compound; case; functional; remark; net per-cycle Co growth at 200 °C [atoms/nm²]; net per-cycle Si growth at 200 °C [atoms/nm²]
thermal-mode ALD of CoSi2, step 1 Co2(CO)8, step 2 SiH4, step 3 H2, on the Si-terminated CoSi2(111) growth surface; doses: 10 Pa for 2 s then 100 Pa for 10 s then 100 Pa for 10 s, with 5 s purges; a mean-field microkinetic model on r²SCAN+rVV10//rev-vdW-DF2 (worse than guessing on published processes); "this model missed its lab check; growth from the precursor alone may be false; the model has no sink for the precursor's carbon, so any that stays limits growth; self-limited growth, with solid SiO2 favoured"; 2.2; 4.3